Calculated properties

SevenNet-0 (machine-learned potential) run on Co₆ZnCd₂Si₃ (cobalt zinc cadmium silicide) [Cmmm] finished: atomic volume = 13 Å^3/atom
SevenNet-0 (machine-learned potential) run on Co-Cu compound Co₄Cu [R-3m] finished: atomic volume = 11 Å^3/atom
DFT (r2SCAN) run on Zr-Ta-Ag compound ZrTaAg [P4/nmm] finished: atomic volume = 19 Å^3/atom
MACE-MPA-0 (machine-learned potential) run on RbLiZnO₂ (rubidium lithium zinc oxide) [C2/m] finished: atomic volume = 14 Å^3/atom
PET-OMat-S (machine-learned potential) run on Cr-Ru-Pt compound CrRuPt₄ [Amm2] finished: atomic volume = 15 Å^3/atom
PET-OMat-S (machine-learned potential) run on Ba-Sr-Ca compound Ba₃Sr₃Ca [P6₃/m] finished: atomic volume = 57 Å^3/atom
PET-OMat-S (machine-learned potential) run on KMgSbCl6 [P312] finished: atomic volume = 31 Å^3/atom
DFT (PBEsol) run on hafnium titanate (HfTiO₄) [P2/c] (remark: doubtful: the cells may differ in a second way, such as a distortion that only some of them made, so their differences needn't come from the stated change) finished: atomic volume = 11 Å^3/atom
DFT (r2SCAN) run on Fe-Pt-Pd compound Fe₄Pt₂Pd₃ [C2/m] finished: atomic volume = 14 Å^3/atom
DFT (r2SCAN) run on Y-Ru-Ag compound Y₆Ru₅Ag [Immm] finished: atomic volume = 20 Å^3/atom
DFT (r2SCAN) run on AgCd₂AlSe₄ (silver cadmium aluminum selenide) [I-42m] finished: atomic volume = 27 Å^3/atom
hybrid DFT (HSE06) run on MgIn₂SnO₆ (magnesium indium tin oxide) [R3] finished: atomic volume = 12 Å^3/atom